## SnICl [P63mc, #186]
HSE06 results
calculated least direct gap: 2.82 eV

## Zn2Rh [P4/mmm, #123]
r²SCAN results
volume: 16.4 Å³/atom

## MgGeSb2I4 [P3m1]
HSE06+D3 results
formation energy: -0.53 eV/atom

## CuLaGeTe3 [Cmcm, #63]
HSE06 results
calculated least direct gap: 1.31 eV

## beryllium titanate [C2/m, #12]
HSE06 results
calculated least direct gap: 4.08 eV

## GaTi2Li [Fm-3m, #225]
r²SCAN results
magnetic moment: 0.00 μB/atom

## TlSbO3 [R-3]
r²SCAN results
calculated least direct gap: 2.99 eV

## Ag2Pd2Li [R-3m, #166], compare: mixture
LDA against the same mixture results
energy in LDA above the mixture of its competing phases: 38 meV per atom

## CsNb2O6H [Cc, #9]
HSE06 results
calculated band gap: 4.76 eV

## Al2YGe2 [P-3m1, #164], element: Ge
PBEsol, harmonic results
root-mean-square displacement of Ge along one axis at 298 K by PBEsol: 0.087 Å

## Nb2Se3S3 [Pm, #6]
rev-vdW-DF2 results
volume: 19.8 Å³/atom

## ZrP [R3m]
r²SCAN results
calculated band gap: 0.00 eV

## hafnium oxysulfide [P213, #198]
rev-vdW-DF2 results
magnetic moment: 0.00 μB/atom

## Ba2CuSbF2 [P63/mmc]
r²SCAN results
formation energy: -2.47 eV/atom

## TaKO2Cl2 [P4/mmm, #123]
r2SCAN, of the electrons alone, at long wavelengths results
refractive index: 1.939
birefringence: 0.164

## Sr2GaNbO6 [R-3m]
r2SCAN+rVV10, averaged at 300 K results
mean hole mass: 2.18 mₑ